First-principles data

## GaZr<sub>2</sub>N [R3m]
SevenNet-l3i5 (machine-learned potential) results
V/N: 16.2 Å³ per atom

## GaRh<sub>2</sub>CaGe(100) surface [P4/nmm], 8.3 Å thick film
HSE results
remark: doubtful: it includes the strain energy of another functional's geometry
surface energy γ: 1.32 J/m²

## δ-Pd2Al3 [P-3m1], Cu substituting for Pd, 1 in 18
SOGGA results
DOS within ~0.4 eV of E<sub>F</sub>: 0.235 states/eV per atom

## Ni<sub>9</sub>PdMn<sub>2</sub> [P4/mmm]
r²SCAN results
DOS within ~0.4 eV of E<sub>F</sub>: 0.796 states/eV per atom
spin polarization P close to the Fermi level: -52.75 %
highest spin moment of any atom: 3.585 Bohr magnetons

## Sc2Br2Cl [C2/m], neutral Li interstitial, 30-atom cell
MVS results
remark: doubtful
net spin magnetic moment per cell: 0.381 Bohr magnetons
highest spin moment of any atom: 0.051 Bohr magnetons

## Pd<sub>3</sub>Pt<sub>3</sub>Mo(0001) surface [P6<sub>3</sub>/m], 11.2 Å thick film
r²SCAN results
calculated energy band gap: 0.00 eV

## CuBeCsS<sub>2</sub> [Cmme], Ga replacing Be, substitution level 1/8
GGA-PBEsol results
substitution energy E<sub>sub</sub>: 1.93 eV

## ZnHgMgSe<sub>3</sub> [P3m1]
HSE results
calculated widest gap in the density of states around E<sub>F</sub>: 1.235 eV
calculated energy of the lowest unoccupied state relative to the highest occupied state: 1.235 eV

## PtYAs [P6<sub>3</sub>/mmc]
WC results
DOS within ~0.4 eV of E<sub>F</sub>: 0.267 states/eV per atom

## Ni<sub>4</sub>TiZrHfAsP<sub>3</sub> [Pm]
GGA-PBEsol results
remark: doubtful: the average over energy may be far from the value at the Fermi level itself, and can even change the other way
DOS within ~0.4 eV of E<sub>F</sub>: 0.378 states/eV per atom

## NiZrGe(001) surface [Pnma], 14.6 Å thick film
LDA results
remark: doubtful: it includes the strain energy of another functional's geometry
surface energy γ: 2.68 J/m²

## AgZrHf(110) surface [I4mm], 11.3 Å thick film
GGA-PBEsol results
workfunction: 3.81 eV

## AlCsTe<sub>2</sub> [C2/c]
GGA-PBEsol results
direction-averaged hole mass m<sub>h</sub> (harmonic mean): 0.774 m_e
polycrystalline shear modulus in the Voigt-Reuss-Hill approximation: 5.92 GPa
Young's modulus (Voigt–Reuss–Hill average): 15.20 GPa
ν<sub>H</sub>: 0.284
polycrystalline longitudinal sound velocity: 2.120 km/s

## GaPtLa<sub>2</sub>(100) surface [P2<sub>1</sub>/m], 17.1 Å thick film
GGA-PBEsol results
workfunction: 3.25 eV

## NiTaTe<sub>2</sub> [Pmna], ultrathin sheet, 1 monolayer
vdW-DF-C09 results
workfunction: 4.25 eV

## Nb<sub>3</sub>Hf<sub>2</sub>C<sub>2</sub>N<sub>3</sub>(100) surface [C2/m], 4.6 Å thick film
GGA-PBEsol results
calculated energy band gap: 0.00 eV

## Ti<sub>3</sub>Hf<sub>5</sub>C<sub>8</sub> [Cm], B replacing C (site 4 of 8), substitution level 1/24
GGA-PBEsol results
DOS within ~0.4 eV of E<sub>F</sub>: 0.175 states/eV per atom

## Pb<sub>2</sub>K<sub>2</sub>O<sub>3</sub> [I2<sub>1</sub>3], Cl replacing O, substitution level 1/12
r2SCAN+rVV10 results
substitution energy E<sub>sub</sub>: 1.31 eV

## In<sub>3</sub>Pd<sub>2</sub> [C2/m]
optPBE-vdW results
DOS within ~0.4 eV of E<sub>F</sub>: 0.294 states/eV per atom

## La6IrSn2 [P-62m], (10-10) surface, 7.3 Å film
GGA-PBEsol results
DOS within ~0.2 eV of E<sub>F</sub>: 1.158 states/eV per atom

## Zn<sub>2</sub>MgS<sub>3</sub>(100) surface [I-4m2], 5.8 Å thick film
GGA-PBEsol results
avg. NN distance r<sub>NN</sub>: 2.303 angstrom
separation of the film's two opposite outermost atomic planes: 4.106 angstrom
separation of the closest pair of atoms: 2.258 angstrom

## ZnIr2Sn2 [P-3m1], (11-20) surface, 8.7 Å film
r2SCAN+rVV10 results
calculated energy band gap: 0.00 eV

## BiCu<sub>2</sub>AgF<sub>8</sub> [I-4], neutral Ag antisite on the Cu site (site 2 of 2), 24-site supercell
HSEsol results
calculated energy of the lowest unoccupied state relative to the highest occupied state: 0.854 eV
net spin magnetic moment per cell: 4 Bohr magnetons
highest spin moment of any atom: 0.822 Bohr magnetons

## Al<sub>2</sub>Ag<sub>2</sub>Se<sub>3</sub>S [C2]
GGA-PBEsol results
polycrystalline shear modulus in the Voigt-Reuss-Hill approximation: 17.09 GPa
Young's modulus (Voigt–Reuss–Hill average): 45.52 GPa
highest phonon frequency at q = 0 for the cell used in the calculation: 411.8 cm^-1
enthalpy of mixing ΔH<sub>mix</sub> from the I-42d end members AgAlS<sub>2</sub> and AgAlSe<sub>2</sub>: 2.443 meV per atom
ν<sub>H</sub>: 0.332
polycrystalline longitudinal sound velocity: 3.744 km/s

## Ga<sub>3</sub>CoSc [Pm-3m], Si replacing Ga (14-fold site), substitution level 1/18
SOGGA results
substitution energy E<sub>sub</sub>: -0.14 eV

## Ir<sub>3</sub>MnLa<sub>2</sub>Si<sub>4</sub> [C222]
GGA-PBEsol results
lattice parameter a: 5.867 angstrom
length of lattice vector b: 5.871 angstrom
lattice parameter c: 9.992 angstrom

## GaZr<sub>4</sub>PN<sub>2</sub>(11-20) surface [P-6m2], 6.6 Å thick film
r²SCAN results
DOS within ~0.2 eV of E<sub>F</sub>: 0.495 states/eV per atom

## LiNbO3-type TiMgO<sub>3</sub> [R3c], Ge replacing Ti, substitution level 1/8
GGA-PBEsol results
calculated widest gap in the density of states around E<sub>F</sub>: 3.379 eV
calculated energy of the lowest unoccupied state relative to the highest occupied state: 3.379 eV
measured: undoped TiMgO3 (R-3): band gap = 3.7 eV (298 K)

## NbBiO<sub>4</sub> [P-1], Ag replacing Bi (6-fold site), substitution level 1/4
r²SCAN results
substitution energy E<sub>sub</sub>: 4.43 eV

## In<sub>4</sub>Be<sub>2</sub>SiGeN<sub>8</sub> [Amm2]
SevenNet-0 (machine-learned potential) results
transverse elastic wave velocity in the polycrystal: 3.442 km/s
Debye characteristic temperature from elastic data: 495.9 K

## Li3PTe2Se2 [Pc]
DD-r2SCANH results
calculated energy band gap: 2.38 eV

## Pd<sub>2</sub>Ti [I4/mmm], W replacing Pd, substitution level 1/18
HSE results
DOS within ~0.4 eV of E<sub>F</sub>: 0.472 states/eV per atom